First-principles data

Formula & System & Functional & Remark & Result \\
\hline
cleavage of the Al–N bond by NH$_3$ in water for the Al(OH)$_2$(H$_2$O)-NHAl(OH)$_2$(H$_2$O) cluster model of AlN & 3 extra explicit H2O, [etchant] = 1 M, incoming ligand coordinates to the metal first & ωB97M-V/SMD//B3LYP-D4 & this method missed its lab check; includes the metal's uptake of water; the metal may hold too few waters; forms with a further bridge, which can be much lower, were left out & free energy at 25 °C of the intermediate with the bond unbroken and a new non-aqua ligand on the metal centre, relative to the isolated reactants -15.6 kJ mol⁻¹; Gibbs free energy change ΔG on going from the separated reactants to the second TS (Al–N scission) at 25 °C 38.9 kJ mol⁻¹; free energy of the product complex with respect to the isolated reactants at 25 °C -55.5 kJ mol⁻¹ \\
aqueous cleavage of the Si-O bond of SiF3-OSO2OH (a cluster model of SiO2 in sulfuric acid) by HF & with 3 extra explicit water molecules and 1 M etchant, via an associative route & ωB97M-V/SMD//B3LYP-D4 & this method missed its lab check & ΔG of the adduct intermediate with respect to the separate reactants at 25 °C -65.6 kJ mol⁻¹; free energy of the product complex with respect to the isolated reactants at 25 °C -63.3 kJ mol⁻¹ \\
the aqueous oxidation of the Ge-Se bond of GeH2(OH)-SeGeH3 (a cluster model of GeSe) by Br2 & 3 further explicit waters, etchant at 1 mol/L, multistep oxidation & ωB97M-V/SMD//B3LYP-D4 & this method missed its lab check & Gibbs free energy of the intermediate (bond intact) relative to the separated reactants at 25 °C 2.3 kJ mol⁻¹; free energy of the product complex with respect to the isolated reactants at 25 °C -76.8 kJ mol⁻¹ \\
aqueous-phase reaction of OH⁻ and N(CH$_3$)$_4$⁺ with the silicon cluster model SiHF$_2$-SiH$_3$ that breaks the Si–Si bond & explicit solvation by 3 extra waters, 1 molar etchant in preassociated form, associative channel & ωB97M-V/C-PCM//B3LYP-D4 & this method missed its lab check & ΔG of the adduct intermediate with respect to the separate reactants at 25 °C -72.3 kJ mol⁻¹; ΔG‡ measured from the separated reactants at 25 °C (TS2: Si–Si scission and H transfer) -24.4 kJ mol⁻¹; free energy of the product complex with respect to the isolated reactants at 25 °C -186.1 kJ mol⁻¹ \\
the aqueous cleavage of the Si-Br bond of Si(SiH3)3-Br (a cluster model of silicon after a halogen's etch) by HO2⁻ (keeping its O-O bond) & 3 further explicit waters, etchant at 1 mol/L, associative path & r2SCAN-D4/SMD//B3LYP-D4 & this method missed its lab check & ΔG of the adduct intermediate with respect to the separate reactants at 25 °C -55.7 kJ mol⁻¹ \\
Ga-P bond-breaking step in wet etching of GaP (modeled by the Ga(OH)$_2$(H$_2$O)-PH$_2$ cluster) by liquid water & hydrolysis pathway, in pure water, 2 extra water molecules treated explicitly & ωB97M-V/C-PCM//B3LYP-D4 & this method missed its lab check; includes the metal's uptake of water; the metal may hold too few waters & ΔG(separated reactants → intermediate) at 25 °C (bond intact, no new groups on the metal other than aqua ligands) -2.9 kJ mol⁻¹ \\
aqueous cleavage of the Si-O bond of SiF-O at a corner of the cube Si8O12, whose other corners bear H (a cluster model of SiO2) by water & +3 explicit H2O, pure H2O, associative & PBE0-D3(BJ)/SMD//B3LYP-D4 & this method missed its lab check & ΔG of the adduct intermediate with respect to the separate reactants at 25 °C 51.2 kJ mol⁻¹; G(TS2) − ΣG(isolated reactants) for Si–O bond breaking with 2 H transfers at 25 °C 67.5 kJ mol⁻¹; free energy of the product complex with respect to the isolated reactants at 25 °C 10.3 kJ mol⁻¹ \\
cleavage of the Al–O bond by aqueous Cl⁻ in the Al(OH)$_2$(H$_2$O)-OAl(OH)$_2$(H$_2$O) cluster model of Al$_2$O$_3$ & 3 extra explicit H2O, [etchant] = 1 M, incoming ligand coordinates to the metal first & ωB97M-V/SMD//B3LYP-D4 & this method missed its lab check; includes the metal's uptake of water; the metal may hold too few waters; forms with a further bridge, which can be much lower, were left out & free energy at 25 °C of the intermediate with the bond unbroken and a new non-aqua ligand on the metal centre, relative to the isolated reactants -0.8 kJ mol⁻¹; free energy of the product complex with respect to the isolated reactants at 25 °C 10.8 kJ mol⁻¹ \\